DFT results

PBEsol on HSE06 geometries run on baddeleyite-type HfO2, zirconium-tin pair (Zr_Hf–Sn_Hf), charge -1, spin 1/2, about C1 symmetry, nucleus: Sn with 6 O at 2.07 to 2.36 Å, part of the defect and with the most spin (remark: this charge is never the stable one; the isotropic part lacks core polarization) finished: a_iso(¹¹⁹Sn) = -22701 MHz, A_dip(¹¹⁹Sn) (A∥ = A_iso + 2A_dip) = -53.8 MHz
r2SCAN on r2SCAN+rVV10 geometries run on amorphous SiO2 bearing 2.1 trimethylsiloxy (OSiMe3) groups and 2.1 OH per nm², C atom (in C11H20O2; bonded to 2 C and O) of reacted 2,2,6,6-tetramethyl-3,5-heptanedione (enol) (turned into C12H23O2 (with CH3 from the slab, on Si)), adsorbed at an areal density of 0.69/nm² (remark: one small patch, and a learned potential made the glass; the surface is metastable, as it has a lower form; other products may be lower) finished: Bader atomic charge q(C) in the electronic ground state = 0.33 e, Bader atomic charge q(C) in the core-hole final state, hole charge counted = -0.61 e, increase in the adsorbate's Bader electron population with the core hole (an overestimate of the charge transfer) = 0.16